Computed values

GGA-PBEsol gives the solute Sn on the (100) surface of Cu (space group Fm-3m) (unreconstructed, with the step along [011], on the vicinal (9 -1 1) surface with terraces 11.4 Å wide, one Sn per 7.6 Å of step, with Sn in place of a step-edge Cu atom) a vertical position with respect to the bulk-terminated step edge (positive upward) of 0.32 Å, a signed horizontal distance from the ideal, unrelaxed step edge (downhill positive) of 0.08 Å and a minimum Sn-Cu distance of 2.60 Å.

GGA-PBEsol predicts that atomic hydrogen adsorbed on the (110) surface of molybdenum (Mo) (space group Im$\bar{3}$m) (surface: vicinal (5 4 $\bar{1}$) (no reconstruction), step-edge direction: [1$\bar{1}$1], terrace width: 11.5 Å, coverage: 1 H per 8.1 Å of step, adsorption site: step, coordination: 2 step-edge Mo) has a vertical position with respect to the bulk-terminated step edge (positive upward) of 1.06 Å, a signed horizontal distance from the ideal, unrelaxed step edge (downhill positive) of 0.48 Å and a minimum H-Mo distance of 1.88 Å.

GGA-PBEsol predicts that atomic hydrogen adsorbed on the (0001) surface of ruthenium (Ru) (space group P6$_{3}$/mmc) (H coordinated to 2 Ru at the edge and 2 Ru at the base of the A step (close-packed, square microfacet), unreconstructed stepped (01$\bar{1}$9) surface, 10.5 Å mean terrace width, A/B steps alternating, 1 H every 8.1 Å along the step) has a vertical position with respect to the bulk-terminated step edge (positive upward) of -0.56 Å, a signed horizontal distance from the ideal, unrelaxed step edge (downhill positive) of 1.26 Å and a minimum H-Ru distance of 1.98 Å.

GGA-PBEsol predicts that adsorbed atomic O on the (111) surface of Ni (space group Fm-3m) (unreconstructed, with the A step (close-packed, with a square microfacet), on the vicinal (557) surface with terraces 12.0 Å wide, one O per 7.3 Å of step, with O at the step, in an fcc hollow, bonded to 1 Ni of the terrace and 2 Ni of the step's foot) has a vertical position with respect to the bulk-terminated step edge (positive upward) of -0.77 Å, a signed horizontal distance from the ideal, unrelaxed step edge (downhill positive) of 2.17 Å and a minimum O-Ni distance of 1.83 Å.